DFT results

Calculations on ordered Hf0.75Ti0.25N (I4/mmm) with HSE12s yield a near-Fermi-level density of states (DOS, window half-width ≈ 0.2 eV) of 0.289 states/eV per atom.